Computed values

LDA predicts that MnAl (Pm-3m) (-1% biaxial strain in the (111) plane) has a mean atomic volume of 11.8 Å^3/atom.
LDA predicts that Mg2BrI3 (Pm) (uniaxial [010] strain of -3%) has a mean atomic volume of 30.1 Å^3/atom.
TM predicts that TlGaCl6 (R-3) has a mean atomic volume of 23.1 Å^3/atom.
r2SCAN+D3(BJ) gives BiRhI6 (C2) (-2.25% uniaxial strain along [100]) a mean atomic volume of 38.4 Å^3/atom.
SevenNet-0 (machine-learned potential) gives Li3AgCl4 (I-42m) a mean atomic volume of 22.8 Å^3/atom.
HSE06 predicts that SrBeSbH (P3m1) (uniaxial [0001] strain of +1.5%) has a mean atomic volume of 19.2 Å^3/atom.
SevenNet-l3i5 (machine-learned potential) gives Lu6TeO12 (R-3) a mean atomic volume of 12.9 Å^3/atom.
HSE06 predicts that Cd4SbAsBr2 (I-4) has a mean atomic volume of 33.7 Å^3/atom.